amorphous InGaZnO$_{4}$ quenched at 3 K/ps, In atom (neighbours O at 2.01, 2.03, 2.17 and 2.54 Å; H at 1.82 Å; nearest metal Ga at 2.97 Å; 1.62 Å from the defect) at an O vacancy holding one H (charge 0; as H on metal; the missing O was bonded to 2 In, 1 Ga and 1 Zn; nearest metals In at 1.6 Å, Ga at 2.3 Å, Zn at 2.3 Å, In at 2.4 Å and Ga at 3.4 Å) / LAK on r2SCAN geometries (remark: a learned potential made the glass; it may ionize in a larger cell; this form is never the stable one in HSE06) / net s spin on the atom (in its PAW sphere): -0.003 electrons / net p spin on the atom (in its PAW sphere): -0.001 electrons / net d spin on the atom (in its PAW sphere): 0.008 electrons
In-Ga-Zn oxide (amorphous, 4:1:1 metal atomic ratio), O atom (neighbours In at 2.11 Å (which has 5 O), In at 2.15 Å (5 O), In at 2.19 Å (6 O); 2.65 Å from the defect) at an O vacancy holding one H (charge 0; as H on metal; the missing O was bonded to 3 In and 1 Zn; nearest metals In at 1.9 Å, Ga at 1.9 Å, In at 2.5 Å, In at 3.0 Å and Zn at 3.0 Å) / LAK on r2SCAN geometries (remark: a learned potential made the glass; the structure isn't a minimum in HSE06; it may ionize in a larger cell; this form is never the stable one in HSE06) / net s spin on the atom (in its PAW sphere): 0.004 electrons / net p spin on the atom (in its PAW sphere): 0.073 electrons
In-Ga-Zn oxide (amorphous, 1:1:2 metal atomic ratio), O atom (neighbours Zn at 1.85 Å (which has 3 O), Ga at 1.88 Å (4 O), In at 2.27 Å (6 O); 3.18 Å from the defect) at an O vacancy (charge +1; the missing O was bonded to 1 In, 1 Ga and 2 Zn; nearest metals In at 1.6 Å, Zn at 2.3 Å, Zn at 2.5 Å, Ga at 2.7 Å and Zn at 3.5 Å) / HSE06 on r2SCAN geometries (remark: a learned potential made the glass; this form is never the stable one in HSE06) / net s spin on the atom (in its PAW sphere): 0.002 electrons / net p spin on the atom (in its PAW sphere): 0.069 electrons
amorphous In-Ga-Zn oxide (In:Ga:Zn = 1:1:4), In atom (neighbours O at 2.01, 2.09, 2.17, 2.20 and 2.22 Å; nearest metal Zn at 2.67 Å; 4.36 Å from the defect) at an O vacancy (charge +1; the missing O was bonded to 1 Ga and 3 Zn; nearest metals Ga at 1.7 Å, Zn at 1.7 Å, Zn at 2.2 Å, Zn at 2.6 Å and Zn at 2.9 Å) / HSE06 on r2SCAN geometries (remark: a learned potential made the glass; this form is never the stable one in HSE06) / net s spin on the atom (in its PAW sphere): 0.001 electrons / net p spin on the atom (in its PAW sphere): 0.000 electrons / net d spin on the atom (in its PAW sphere): 0.000 electrons
amorphous oxide of In and Ga in the atomic ratio 1:2, Ga atom (neighbours O at 1.80, 1.86 and 1.89 Å; nearest metal Ga at 2.92 Å; 1.84 Å from the defect) with the most spin in its sphere at an O vacancy (charge +1; the missing O was bonded to 1 In and 3 Ga; nearest metals Ga at 1.8 Å, Ga at 1.8 Å, Ga at 2.3 Å, In at 2.8 Å and Ga at 3.1 Å) / r2SCAN (remark: a learned potential made the glass; this form is never the stable one in HSE06) / net s spin on the atom (in its PAW sphere): 0.110 electrons / net p spin on the atom (in its PAW sphere): 0.112 electrons / net d spin on the atom (in its PAW sphere): 0.007 electrons
In-Ga-Zn oxide (amorphous, 1:4:1 metal atomic ratio), Ga atom (neighbours O at 1.84, 1.87 and 1.87 Å; nearest metal In at 3.03 Å; 1.81 Å from the defect) with the most spin in its sphere at an O vacancy (charge +1; the missing O was bonded to 2 Ga and 1 Zn; nearest metals Ga at 1.8 Å, Ga at 1.9 Å, Zn at 2.2 Å, Zn at 3.6 Å and Zn at 3.7 Å) / r2SCAN (remark: a learned potential made the glass; this form is never the stable one in HSE06) / net s spin on the atom (in its PAW sphere): 0.070 electrons / net p spin on the atom (in its PAW sphere): 0.085 electrons / net d spin on the atom (in its PAW sphere): 0.007 electrons
amorphous Ga-Zn oxide (Ga:Zn = 1:5), O atom (neighbours Ga at 1.85 Å (which has 3 O), Ga at 1.93 Å (5 O), Zn at 2.10 Å (4 O), Zn at 2.20 Å (4 O); 2.34 Å from the defect) at an O vacancy holding one H (charge 0; as H on metal; the missing O was bonded to 1 Ga and 3 Zn; nearest metals Ga at 1.7 Å, Zn at 2.1 Å, Zn at 2.1 Å, Zn at 2.5 Å and Ga at 3.2 Å) / r2SCAN (remark: a learned potential made the glass; this form is never the stable one in HSE06) / net s spin on the atom (in its PAW sphere): 0.007 electrons / net p spin on the atom (in its PAW sphere): 0.066 electrons
amorphous oxide of In and Zn in the atomic ratio 2:1, O atom (neighbours Zn at 1.86 Å (which has 4 O), Zn at 1.95 Å (4 O), In at 2.19 Å (6 O); 2.4 Å from the defect) at interstitial H (charge 0; as H on metal; nearest metals Zn at 1.7 Å, In at 2.1 Å, Zn at 3.0 Å, Zn at 3.3 Å and In at 3.4 Å) / r2SCAN (remark: a learned potential made the glass; the structure isn't a minimum in HSE06; this form is never the stable one in HSE06) / net s spin on the atom (in its PAW sphere): 0.005 electrons / net p spin on the atom (in its PAW sphere): 0.152 electrons
In-Ga-Zn oxide (amorphous, 1:2:1 metal atomic ratio), O atom (neighbours Ga at 1.92 Å (which has 4 O), Ga at 1.94 Å (4 O), In at 2.34 Å (5 O), In at 2.39 Å (6 O); 3.1 Å from the defect) at an O vacancy (charge +1; the missing O was bonded to 1 In, 1 Ga and 1 Zn; nearest metals Ga at 2.0 Å, Zn at 2.0 Å, In at 2.9 Å, Ga at 3.1 Å and Ga at 3.2 Å) / r2SCAN (remark: a learned potential made the glass; this form is never the stable one in HSE06) / net s spin on the atom (in its PAW sphere): 0.003 electrons / net p spin on the atom (in its PAW sphere): 0.042 electrons
In-Ga-Zn oxide (amorphous, 3:2:1 metal atomic ratio), Zn atom (neighbours O at 2.00, 2.02, 2.02, 2.08 and 2.25 Å; nearest metal Zn at 2.97 Å; 2.31 Å from the defect) at interstitial H (charge 0; as H on metal; nearest metals Zn at 1.7 Å, Zn at 2.3 Å, Ga at 2.9 Å, Ga at 3.2 Å and Ga at 3.3 Å) / LAK on r2SCAN geometries (remark: a learned potential made the glass; the structure isn't a minimum in HSE06; this form is never the stable one in HSE06) / net s spin on the atom (in its PAW sphere): -0.002 electrons / net p spin on the atom (in its PAW sphere): -0.002 electrons / net d spin on the atom (in its PAW sphere): 0.011 electrons
In$_{2}$O$_{3}$ (amorphous), In atom (neighbours O at 2.08, 2.09, 2.12, 2.28 and 2.38 Å; nearest metal In at 3.29 Å; 4.12 Å from the defect) at an O vacancy (charge +1; the missing O was bonded to 4 In; nearest metals In at 1.9 Å, In at 2.2 Å, In at 2.3 Å, In at 2.6 Å and In at 3.6 Å) / LAK on r2SCAN geometries (remark: a learned potential made the glass; it may ionize in a larger cell; this form is never the stable one in HSE06) / net s spin on the atom (in its PAW sphere): 0.006 electrons / net p spin on the atom (in its PAW sphere): 0.000 electrons / net d spin on the atom (in its PAW sphere): 0.001 electrons
amorphous In-Ga-Zn oxide (In:Ga:Zn = 1:3:2), O atom (neighbours Ga at 1.90 Å (which has 5 O), Ga at 1.96 Å (5 O), Zn at 2.03 Å (4 O), Zn at 2.12 Å (5 O); 2.67 Å from the defect) at interstitial H (charge 0; as H on metal; nearest metals Zn at 1.6 Å, Ga at 2.5 Å, Zn at 2.8 Å, Ga at 3.0 Å and In at 3.2 Å) / r2SCAN (remark: a learned potential made the glass; the structure isn't a minimum in HSE06; this form is never the stable one in HSE06) / net s spin on the atom (in its PAW sphere): 0.004 electrons / net p spin on the atom (in its PAW sphere): 0.085 electrons
In-Ga-Zn oxide (amorphous, 1:3:6 metal atomic ratio), Zn atom (neighbours O at 1.96, 2.04, 2.12 and 2.19 Å; H at 1.70 Å; nearest metal Zn at 2.86 Å; 1.7 Å from the defect) at interstitial H (charge 0; as H on metal; nearest metals Zn at 1.7 Å, Zn at 1.7 Å, Zn at 2.6 Å, Zn at 3.3 Å and Ga at 3.4 Å) / r2SCAN (remark: a learned potential made the glass; the structure isn't a minimum in HSE06; this form is never the stable one in HSE06) / net s spin on the atom (in its PAW sphere): 0.008 electrons / net p spin on the atom (in its PAW sphere): 0.011 electrons / net d spin on the atom (in its PAW sphere): 0.023 electrons
amorphous oxide of In and Ga in the atomic ratio 2:1, Ga atom (neighbours O at 1.84, 1.85, 1.90 and 2.00 Å; nearest metal In at 3.03 Å; 1.97 Å from the defect) at an O vacancy (charge +1; the missing O was bonded to 1 In and 2 Ga; nearest metals Ga at 2.0 Å, In at 2.1 Å, Ga at 2.6 Å, Ga at 2.9 Å and In at 3.6 Å) / r2SCAN (remark: a learned potential made the glass; the structure isn't a minimum in HSE06; it may ionize in a larger cell; this form is never the stable one in HSE06) / net s spin on the atom (in its PAW sphere): 0.027 electrons / net p spin on the atom (in its PAW sphere): 0.023 electrons / net d spin on the atom (in its PAW sphere): 0.009 electrons
amorphous oxide of In and Zn in the atomic ratio 1:2, O atom (neighbours Zn at 1.95 Å (which has 4 O), Zn at 1.96 Å (4 O), Zn at 2.06 Å (5 O), In at 2.08 Å (3 O); 4.86 Å from the defect) at an O vacancy holding one H (charge 0; as H on metal; the missing O was bonded to 3 Zn; nearest metals Zn at 1.6 Å, Zn at 1.7 Å, Zn at 2.8 Å, Zn at 3.1 Å and In at 3.2 Å) / HSE06 on r2SCAN geometries (remark: a learned potential made the glass; this form is never the stable one in HSE06) / net s spin on the atom (in its PAW sphere): 0.005 electrons / net p spin on the atom (in its PAW sphere): 0.069 electrons
amorphous Ga-Zn oxide (Ga:Zn = 1:1), Zn atom (neighbours O at 1.86, 1.96 and 2.02 Å; nearest metal Zn at 2.99 Å; 2.1 Å from the defect) at an O vacancy (charge +1; the missing O was bonded to 1 Ga and 3 Zn; nearest metals Zn at 1.9 Å, Zn at 1.9 Å, Ga at 2.0 Å, Zn at 2.1 Å and Zn at 3.7 Å) / HSE06 on r2SCAN geometries (remark: a learned potential made the glass; this form is never the stable one in HSE06) / net s spin on the atom (in its PAW sphere): 0.011 electrons / net p spin on the atom (in its PAW sphere): 0.016 electrons / net d spin on the atom (in its PAW sphere): 0.009 electrons
amorphous Ga2O3, H atom (neighbours Ga at 1.77 Å (which has 4 O); nearest O at 1.86 and 2.54 Å) at interstitial H (charge 0; as H on metal; nearest metals Ga at 1.8 Å, Ga at 2.3 Å, Ga at 2.7 Å, Ga at 3.0 Å and Ga at 3.0 Å) / r2SCAN (remark: a learned potential made the glass; this form is never the stable one in HSE06) / net s spin on the atom (in its PAW sphere): 0.233 electrons
amorphous In-Ga-Zn oxide (In:Ga:Zn = 4:2:3), Ga atom (neighbours O at 1.82, 1.85 and 1.87 Å; nearest metal In at 3.10 Å; 1.72 Å from the defect) with the most spin in its sphere at an O vacancy (charge +1; the missing O was bonded to 1 In, 1 Ga and 1 Zn; nearest metals Ga at 1.7 Å, In at 2.3 Å, Zn at 2.4 Å, In at 2.9 Å and Zn at 3.2 Å) / HSE06 on r2SCAN geometries (remark: a learned potential made the glass; it may ionize in a larger cell; this form is never the stable one in HSE06) / net s spin on the atom (in its PAW sphere): 0.091 electrons / net p spin on the atom (in its PAW sphere): 0.095 electrons / net d spin on the atom (in its PAW sphere): 0.010 electrons
amorphous Ga-Zn oxide (Ga:Zn = 1:2), Zn atom (neighbours O at 1.96, 1.99, 1.99 and 2.00 Å; nearest metal Zn at 2.72 Å; 4.19 Å from the defect) at an O vacancy holding one H (charge 0; as H on metal; the missing O was bonded to 1 Ga and 3 Zn; nearest metals Zn at 1.7 Å, Zn at 1.9 Å, Zn at 2.3 Å, Ga at 2.7 Å and Zn at 3.3 Å) / r2SCAN (remark: a learned potential made the glass; this form is never the stable one in HSE06) / net s spin on the atom (in its PAW sphere): 0.005 electrons / net p spin on the atom (in its PAW sphere): 0.004 electrons / net d spin on the atom (in its PAW sphere): 0.002 electrons
amorphous oxide of Ga and Zn in the atomic ratio 2:1, O atom (neighbours Ga at 1.85 Å (which has 5 O), Ga at 1.90 Å (4 O), Ga at 1.93 Å (3 O); 3.27 Å from the defect) at an O vacancy (charge +1; the missing O was bonded to 3 Ga; nearest metals Ga at 1.7 Å, Ga at 2.4 Å, Zn at 3.3 Å, Zn at 3.4 Å and Ga at 3.5 Å) / LAK on r2SCAN geometries (remark: a learned potential made the glass; this form is never the stable one in HSE06) / net s spin on the atom (in its PAW sphere): 0.007 electrons / net p spin on the atom (in its PAW sphere): 0.053 electrons
In-Ga-Zn oxide (amorphous, 3:1:1 metal atomic ratio), In atom (neighbours O at 2.15, 2.18, 2.18, 2.20, 2.23 and 2.41 Å; nearest metal Zn at 3.11 Å; 5.15 Å from the defect) at an O vacancy (charge +1; the missing O was bonded to 2 In and 1 Zn; nearest metals In at 1.5 Å, In at 2.5 Å, Zn at 2.7 Å, Ga at 3.2 Å and In at 3.5 Å) / HSE06 on r2SCAN geometries (remark: a learned potential made the glass; this form is never the stable one in HSE06) / net s spin on the atom (in its PAW sphere): 0.003 electrons / net p spin on the atom (in its PAW sphere): 0.002 electrons / net d spin on the atom (in its PAW sphere): 0.001 electrons
amorphous oxide of In and Ga in the atomic ratio 1:1, O atom (neighbours Ga at 1.80 Å (which has 4 O), Ga at 2.08 Å (5 O), In at 2.14 Å (4 O); 3.62 Å from the defect) at an O vacancy holding one H (charge 0; as H on metal; the missing O was bonded to 2 In and 1 Ga; nearest metals Ga at 1.8 Å, In at 2.3 Å, In at 2.6 Å, In at 3.7 Å and In at 3.7 Å) / r2SCAN (remark: a learned potential made the glass; it may ionize in a larger cell; this form is never the stable one in HSE06) / net s spin on the atom (in its PAW sphere): 0.010 electrons / net p spin on the atom (in its PAW sphere): 0.068 electrons
amorphous oxide of In and Ga in the atomic ratio 1:5, O atom (neighbours Ga at 1.82 Å (which has 4 O), Ga at 1.85 Å (4 O), In at 2.10 Å (4 O); 2.69 Å from the defect) at an O vacancy holding one H (charge 0; as H on metal; the missing O was bonded to 1 In and 2 Ga; nearest metals Ga at 1.8 Å, In at 2.1 Å, Ga at 2.7 Å, Ga at 3.5 Å and Ga at 3.6 Å) / r2SCAN (remark: a learned potential made the glass; it may ionize in a larger cell; this form is never the stable one in HSE06) / net s spin on the atom (in its PAW sphere): 0.012 electrons / net p spin on the atom (in its PAW sphere): 0.041 electrons
amorphous In-Ga-Zn oxide (In:Ga:Zn = 10:1:1), In atom (neighbours O at 2.04, 2.07, 2.11 and 2.14 Å; nearest metal Ga at 3.26 Å; 2.46 Å from the defect) at an O vacancy (charge +1; the missing O was bonded to 3 In and 1 Ga; nearest metals Ga at 1.9 Å, In at 2.3 Å, In at 2.5 Å, In at 2.8 Å and In at 3.5 Å) / LAK on r2SCAN geometries (remark: a learned potential made the glass; this form is never the stable one in HSE06) / net s spin on the atom (in its PAW sphere): 0.003 electrons / net p spin on the atom (in its PAW sphere): 0.004 electrons / net d spin on the atom (in its PAW sphere): 0.005 electrons
In-Ga-Zn oxide (amorphous, 5:1:6 metal atomic ratio), In atom (neighbours O at 2.14, 2.14, 2.16, 2.25 and 2.31 Å; nearest metal In at 3.29 Å; 4.64 Å from the defect) at an O vacancy (charge +1; the missing O was bonded to 1 In, 1 Ga and 2 Zn; nearest metals Ga at 1.6 Å, In at 2.1 Å, Zn at 2.2 Å, Zn at 2.9 Å and Zn at 2.9 Å) / r2SCAN (remark: a learned potential made the glass; it may ionize in a larger cell; this form is never the stable one in HSE06) / net s spin on the atom (in its PAW sphere): 0.002 electrons / net p spin on the atom (in its PAW sphere): 0.000 electrons / net d spin on the atom (in its PAW sphere): 0.000 electrons
In-Ga-Zn oxide (amorphous, 5:1:3 metal atomic ratio), In atom (neighbours O at 2.03, 2.05, 2.14, 2.16 and 2.46 Å; nearest metal Zn at 2.90 Å; 4.42 Å from the defect) at an O vacancy (charge +1; the missing O was bonded to 2 In, 1 Ga and 1 Zn; nearest metals Ga at 1.8 Å, Zn at 2.0 Å, In at 2.5 Å, In at 3.0 Å and Ga at 3.5 Å) / LAK on r2SCAN geometries (remark: a learned potential made the glass; this form is never the stable one in HSE06) / net s spin on the atom (in its PAW sphere): -0.001 electrons / net p spin on the atom (in its PAW sphere): -0.002 electrons / net d spin on the atom (in its PAW sphere): 0.000 electrons
In-Ga-Zn oxide (amorphous, 2:1:3 metal atomic ratio), In atom (neighbours O at 2.12, 2.21, 2.22, 2.23, 2.29 and 2.31 Å; nearest metal Zn at 3.06 Å; 3.09 Å from the defect) at interstitial H (charge 0; as H on metal; nearest metals Zn at 1.7 Å, In at 2.0 Å, Zn at 2.8 Å, Zn at 2.9 Å and Zn at 3.0 Å) / r2SCAN (remark: a learned potential made the glass; the structure isn't a minimum in HSE06; this form is never the stable one in HSE06) / net s spin on the atom (in its PAW sphere): -0.001 electrons / net p spin on the atom (in its PAW sphere): -0.002 electrons / net d spin on the atom (in its PAW sphere): 0.000 electrons
In-Ga-Zn oxide (amorphous, 2:1:2 metal atomic ratio), In atom (neighbours O at 2.03, 2.03, 2.15 and 2.24 Å; nearest metal Zn at 3.01 Å; 2.07 Å from the defect) at an O vacancy (charge +1; the missing O was bonded to 1 In, 1 Ga and 1 Zn; nearest metals Ga at 1.7 Å, Zn at 2.0 Å, In at 2.1 Å, In at 3.3 Å and Zn at 3.4 Å) / r2SCAN (remark: a learned potential made the glass; the structure isn't a minimum in HSE06; this form is never the stable one in HSE06) / net s spin on the atom (in its PAW sphere): 0.006 electrons / net p spin on the atom (in its PAW sphere): 0.018 electrons / net d spin on the atom (in its PAW sphere): 0.011 electrons